At the LDA level, monoclinic P21/c ZrO₂ co-doped with Y (6.25%) and Ta (6.25%) on the cation sublattice (zero external stress, random alloy modelled by one Zr₂₈Y₂Ta₂O₆₄ SQS) shows a mean static permittivity (at fixed strain) of 19.8, a lowest principal static permittivity (at fixed strain) of 16.0, a middle principal static permittivity (at fixed strain) of 20.7 and a highest principal static permittivity (at fixed strain) of 22.6.

According to r2SCAN+rVV10, t-PbTiO₃(001) (space group P4mm) between Ni-terminated NiAl(001) electrodes in short circuit (17 cation planes thick, ending in PbO, CsCl-type NiAl strained to fit the film, abrupt single-domain model, at the interface that the polarization points toward) (remark: not checked against measurements) has a distance from the film's outermost cations to the electrode's first plane of 2.41 Å, a buckling of the electrode's first plane of 0.20 Å, a Bader charge of the nearer half of the electrode of -0.85 e/nm², a mean Bader charge of the film's outermost O of -1.18 e and a greatest height of the film's O beyond its outermost cations of -0.38 Å.

According to rev-vdW-DF2, Al/Ni-terminated NiAl(110): AlH₂(N(CH₃)₂)* -> AlH₂* + N(CH₃)₂* has a Al-N distance in the transition state (breaking bond) of 2.88 Å, a magnitude of the transition state's imaginary frequency (rigid slab) of 124 cm-1, a net Bader charge on the adsorbate in the transition state of -0.09 e and a zero-point correction to the forward barrier of -0.04 eV.

At the rev-vdW-DF2 level, the conversion of adsorbed ethylcyclopentadiene to surface-bound ethylcyclopentadienyl and atomic hydrogen on Ru(101̄5) (EtCpH: 1-ethylcyclopentadiene) (remark: this method missed its lab check) shows an activation barrier from the adsorbed reactant of 0.53 eV and an energy of the transition state relative to the gas-phase reactant of -2.51 eV.

According to r2SCAN on r2SCAN+rVV10 geometries, a Mg atom (in Cl3HfMgO; bonded to O, and to 4 O of the surface) of the adsorbed product of the step Mg-O-H* + HfCl4 → Mg-O-HfCl3* + HCl (earlier: MgCp2 binds at O-H and loses Cp as CpH, then H2O replaces the grafted group's Cp with OH, releasing CpH) on α-cristobalite SiO₂(101) surface with 4.9 single silanol groups per nm² (adsorption density 0.61 nm⁻²) (remark: the product may have lower forms) has a Bader charge of Mg (ground state) of 1.70 e, a Bader charge of Mg (with the core hole, counting its charge) of 2.35 e and an adsorbate's gain of Bader electrons with the core hole (which overstates the charge transfer) of 0.23.

At the B2GP-PLYP-D3(BJ)//ωB97X-D3(BJ) level, the gas-phase ion-pair formation e⁻ + C6H5Br → Ph⁺ + Br⁻ + e⁻ (parent molecule: bromobenzene) (remark: not checked against measurements) shows a thermochemical threshold energy at 0 K of 8.43 eV.

At the r2SCAN level, Ge (Fd-3m) with Te on 1.85% of the Ge sites (8.1×10²⁰ cm⁻³) (periodic array of neutral dopants, at the undoped r2SCAN lattice, no spin-orbit coupling, conduction band edge taken at L) (remark: not checked against measurements) shows a Fermi level above the conduction band edge (undoped host with as many electrons in rigid bands) of 0.561 eV and a density of states at the Fermi level (undoped host with as many electrons in rigid bands) of 8.2e+21 per eV per cm³.

At the r2SCAN level, an O atom (bonded to 4 In; 3.03 Å from the defect) at interstitial H (charge -1; as a hydroxyl; nearest metals Ga at 2.4 Å, Ga at 2.6 Å, Zn at 2.6 Å, In at 2.7 Å and In at 2.8 Å) in amorphous 5:1:3 indium-gallium-zinc oxide (remark: not checked against measurements; a learned potential made the glass; it may ionize in a larger cell; metals trap two of the electrons, and in HSE06 such forms are almost never as stable as charge +1; includes a lasting rearrangement of the glass; without the cell's charged background, about 0.2 eV higher per unit of positive charge; with the core hole its sign may differ) shows an initial-state O 1s binding-energy shift (relative to its element's mean in the defect-free film) of -0.31 eV and an initial-state O 1s binding-energy shift (relative to the same atom without the defect) of 0.08 eV.

According to TASK on r2SCAN geometries, germanium (space group Fd-3m) substitutionally doped with nitrogen to 6.8×10²⁰ atoms/cm³ (1.56 atomic percent) (periodic charge-neutral doping, pristine r2SCAN lattice constants, SOC not included, using the L-valley conduction band edge) (remark: not checked against measurements) has an energy of the conduction valley at Γ relative to the band edge (undoped host) of -0.077 eV and an energy of the conduction valley at 0.81 of the way from Γ to X relative to the band edge (undoped host) of 0.439 eV.

At the r2SCAN+rVV10 level, a shorted capacitor of tetragonal (P4mm) PbTiO3 (001) between SrO-ended SrRuO3(001) electrodes (17 cation planes thick, ending in TiO2, at -1% biaxial strain, cubic perovskite SrRuO3 strained to fit the film, abrupt single-domain model, planes counted from the interface that the polarization points away from) (remark: not checked against measurements) shows an out-of-plane polar cation-anion offset in cation plane 1 of 0.23 Å, an out-of-plane polar cation-anion offset in cation plane 2 of 0.23 Å, an out-of-plane polar cation-anion offset in cation plane 3 of 0.21 Å, an out-of-plane polar cation-anion offset in cation plane 4 of 0.23 Å, an out-of-plane polar cation-anion offset in cation plane 5 of 0.21 Å and an out-of-plane polar cation-anion offset in cation plane 6 of 0.23 Å.

According to transition-state theory on optB88-vdW//r2SCAN+rVV10, the reaction Ge-H* + BCl3 → Ge-Cl* + BHCl2 on H-passivated Ge(100)-2×1 with each dimer atom bonded to one H (1.28 nm² slab cell, gas phase at 10 Pa) (remark: r2SCAN+rVV10 missed its lab check on sticking probabilities) has a Arrhenius activation energy of the reaction from the adsorbed state (250 °C) of 0.38 eV, a log10 of the rate constant of the reaction from the adsorbed state in s⁻¹ (250 °C) of 9.0, a log10 of the reverse rate constant in s⁻¹ (250 °C) of 8.3 and a log10 of the reaction probability per collision (250 °C) of -4.4.

At the HSE06 on r2SCAN+rVV10 geometries level, ZnO, layered hexagonal, buckling suppressed by constraint, cation-site dopants Na (16.7%) and Al (16.7%) (zero external stress, random alloy modelled by one Zn₃₂Na₈Al₈O₄₈ SQS) (remark: not checked against measurements) shows an energy relative to the wurtzite phase of 89.9 meV per formula unit.

According to r2SCAN, an O atom (bonded to 2 Ga and 1 Zn; 1.99 Å from the defect) at interstitial H (charge -1; as a hydroxyl; nearest metals Ga at 2.4 Å, Zn at 2.5 Å, Ga at 2.8 Å, Ga at 2.9 Å and In at 3.0 Å) in amorphous 4:2:3 indium-gallium-zinc oxide (remark: not checked against measurements; a learned potential made the glass; it may ionize in a larger cell; metals trap two of the electrons, and in HSE06 such forms are almost never as stable as charge +1; includes a lasting rearrangement of the glass; without the cell's charged background, about 0.2 eV higher per unit of positive charge; with the core hole its sign may differ) has an initial-state O 1s binding-energy shift (relative to its element's mean in the defect-free film) of 0.17 eV and an initial-state O 1s binding-energy shift (relative to the same atom without the defect) of 0.29 eV.

According to r2SCAN on r2SCAN+rVV10 geometries, an O atom (in HO2; bonded to O, and to Si of the surface; accepting an H bond from O) of reacted O3 (split into OH (with H from the slab, on Si) and HO2 (with H from the slab, on Si)) on 4H-SiC(0001), with one H on each top Si atom (coverage 1.02 per nm²) (remark: other products may be lower; less sure, as electrons probably drifted into a level that the hole pulls down) has a Bader charge of O (with the core hole, counting its charge) of -0.47 e and an adsorbate's gain of Bader electrons with the core hole (which overstates the charge transfer) of 0.34.

At the LAK on r2SCAN geometries level, an O atom (bonded to 2 Ga and 1 Zn; 2.93 Å from the defect) at an O vacancy holding one H (charge +1; as H on metal; the missing O was bonded to 1 Ga and 3 Zn; nearest metals Ga at 1.7 Å, Zn at 2.1 Å, Zn at 2.4 Å, Zn at 2.8 Å and Zn at 3.3 Å) in amorphous 1:3:6 indium-gallium-zinc oxide (remark: such values missed their lab check; a learned potential made the glass) shows a quadrupole coupling C_Q of ¹⁷O of 5.33 MHz.

At the r2SCAN+rVV10 level, P42/nmc tetragonal Hf₀.₅Zr₀.₅O₂, La on 6.25% of cation sites, compensating O vacancies on 1.56% of O sites (εxx = εyy = -1% referred to the polar phase's (111) plane, this phase's own lowest-energy orientation, one SQS realization, Hf₁₅Zr₁₅La₂O₆₃) (remark: not checked against measurements; the tetragonal cell is distorted, and is tetragonal only on average) shows a shortest edge of the pseudocubic cell of 5.104 Å, a middle edge of the pseudocubic cell of 5.115 Å and a longest edge of the pseudocubic cell of 5.232 Å.

According to PBEsol, a kink in a close-packed, triangular-microfaceted step of type B bounding the (111) terrace of Rh in Fm3̄m, no. 225 (Rh atom with coordination number 8 (cutoff 3.20 Å) on the unreconstructed (9 11 5) vicinal surface, kink spacing 6.7 Å, terrace width 7.7 Å) has an outward displacement from the bulk site (normal to the vicinal surface) of -0.09 Å, a mean change in its bond lengths from the bulk of -1.3 % and a centre of its occupied d states (relative to the Fermi level) of -2.48 eV.

At the ωB97X-D3(BJ) level, the protolytic elimination of HCl from WOCl₄ + N₂H₄ to form WO(NH₂NH)Cl₃ in the gas phase shows an activation entropy at 298 K and 1 bar (from separated reactants, singlet path) of -177.5 J/(mol K) and a zero-point contribution to the activation enthalpy (from separated reactants, singlet path) of -5.7 kJ/mol.

At the scalar-relativistic r2SCAN level, an isolated neutral Cd–Cs atom pair (ΔE = E_pair − ΣE_atom, lowest electronic state identified) (remark: not checked against measurements) shows an interaction energy (2.4 Å apart) of 2.631 eV, an interaction energy (2.6 Å apart) of 1.546 eV, an interaction energy (2.8 Å apart) of 0.934 eV, an interaction energy (3 Å apart) of 0.572 eV, an interaction energy (3.25 Å apart) of 0.209 eV and an interaction energy (3.5 Å apart) of 0.014 eV.

At the RPBE//rev-vdW-DF2 level, the conversion of AlH(N(CH₃)₃) adsorbed on Mo(110) into surface-bound Al(N(CH₃)₃) and one hydrogen adatom (remark: this method puts whole depositions too far uphill) shows a reaction energy (each species adsorbed separately) of -0.21 eV.

According to r2SCAN + SOC + Boltzmann transport with a constant relaxation time, HfNi₂Sb in P6₃/mmc, no. 194 (r2SCAN lattice parameters and atomic positions) (remark: the same calculation in r2SCAN missed its lab check on Hall coefficients for a constant mean free path; so anisotropic that a polycrystal's value can lie far from the mean) has an ordinary weak-field Hall coefficient at 295 K (negative if electron-like) (field along a) of 4.31 ×10⁻¹⁰ m³/C, an ordinary weak-field Hall coefficient at 295 K (negative if electron-like) (field along c) of 8.28 ×10⁻¹⁰ m³/C and an ordinary weak-field Hall coefficient at 295 K (negative if electron-like) (averaged over directions) of 5.63 ×10⁻¹⁰ m³/C.

According to rev-vdW-DF2, Mg replacing one Ni atom at a depth of 3.8 Å in Ni-terminated δ-Ni₂Si(100) (crystal axes b, a, c in order of increasing length) has a height of Mg above the clean surface's top atoms of -3.57 Å, a displacement of Mg from the lattice site of 0.20 Å, a distance from Mg to the nearest Si of 2.48 Å, a distance from Mg to the nearest Ni of 2.55 Å, a Bader charge of Mg of 1.51 e and a largest displacement of a host atom of 0.35 Å.

At the HSE06-D3(BJ)//r2SCAN+rVV10 level, the reaction F* + H* → HF(g) (recombinative desorption) at two bonded surface atoms (Ge-F and Ge-H) on H-covered Si(110) surface, apart from the reacting sites (slab model with a 1.25 nm² lateral cell) (remark: r2SCAN+rVV10 missed its lab check on barriers) shows an activation barrier of 2.18 eV and a reverse barrier (from the adsorbed products) of 0.66 eV.

According to PBE0-D3(BJ)/SMD//B3LYP-D4 with no outer waters, the aqueous conversion of [Cu(C4H13N3)(H2O)2]²⁺ (square pyramidal, doublet, ligand bound by 3 amine N) to [Cu(C4H13N3)(H2O)]²⁺ (square planar, doublet, ligand bound by 3 amine N) (balanced by liquid water; ligand, in any protonation state: diethylenetriamine) (remark: not checked against measurements) has a standard Gibbs energy change at 25 °C of 7.9 kJ/mol.

At the r2SCAN+rVV10 level, the reaction O-H* + Zr(NMe2)4 → O-Zr(NMe2)3* + HNMe2 (Zr(NMe2)4 = tetrakis(dimethylamido)zirconium) on hydroxylated m-ZrO₂(1̄11), bridging OH coverage 4.5 nm⁻² (1.33 nm² of surface per supercell) (remark: this method missed its lab check on barriers; a lower path may exist; includes a rearrangement of the surface) shows an activation barrier (from the adsorbed state) of 0.49 eV.

At the vdW-DF2 level, SiCl4 adsorbed on bare Ag(111) (coverage 0.87 per nm², reacted: split into SiCl3 (on Ag) and Cl (on Ag), 1 Si-Cl bond opened) (remark: the same calculation in r2SCAN+rVV10 missed its lab check; other products may be lower) shows a reactive adsorption energy from the gas (negative if exothermic) of -0.30 eV.

According to r2SCAN+rVV10, the reaction AsH2C(CH3)3(g) → AsHC(CH3)3* + H* (dissociative adsorption; AsHC(CH3)3 goes to the Al atom and H to the As atom) at two bonded surface atoms (bare Al and bare As) on AlAs(110) clean surface (slab model with a 1.36 nm² lateral cell) (remark: this method missed its lab check on barriers) has an activation barrier (from the adsorbed state) of 1.22 eV, a transition-state energy (relative to the separated reactants) of 0.05 eV and a reverse barrier of 0.86 eV.

At the ωB97M-V//ωB97X-D3(BJ) level, gaseous RuOF3⁺ (cation of: trifluorooxoruthenium) shows a ground-state spin multiplicity of 3.

According to HSE06, Ga₁₂PtY₄ in Im3̄m, no. 229 (r2SCAN lattice parameters and atomic positions) has a mean Fermi velocity of 7.68 ×10⁵ m/s.

At the a collision-limit estimate on CCSD(T)//PBE0-D3(BJ) level, the gas-phase reaction AlCl2Br → AlClBr + Cl (remark: not checked against measurements) shows a log10 of an upper bound on the high-pressure rate constant in s⁻¹ (200 °C) of -35.5, a log10 of an upper bound on the high-pressure rate constant in s⁻¹ (300 °C) of -26.3 and a log10 of an upper bound on the high-pressure rate constant in s⁻¹ (400 °C) of -19.9.

At the r2SCAN level, a Zn atom (with a share of the trapped electrons; neighbours O at 1.94, 2.03 and 2.20 Å; nearest metal Ga at 2.57 Å; 1.75 Å from the defect) at an O vacancy (charge 0; the missing O was bonded to 2 Ga and 2 Zn; nearest metals Zn at 1.7 Å, Ga at 1.8 Å, Ga at 1.8 Å, Zn at 2.6 Å and Zn at 3.1 Å) in amorphous ternary oxide containing gallium and zinc in a mole ratio of 1 to 1 (remark: not checked against measurements; a learned potential made the glass; with the core hole its sign may differ) shows an initial-state Zn 1s binding-energy shift (relative to its element's mean in the defect-free film) of 1.04 eV and an initial-state Zn 1s binding-energy shift (relative to the same atom without the defect) of 0.75 eV.

According to PBEsol on HSE06 geometries, Cr on Ga's site in beta-Ga2O3 in C2/m (charge 0, spin 3/2, on the Ga site with 6 O at a mean 2.00 Å, about Cs symmetry, nucleus: Ga with 6 O at 1.94 to 2.09 Å, 3.04 Å from the atom with the most spin, mean of 2 alike) (remark: the isotropic part lacks core polarization) has an isotropic ⁶⁹Ga hyperfine coupling a of 38.7 MHz and an axial ⁶⁹Ga hyperfine coupling b (A∥ = a + 2b) of 0.97 MHz.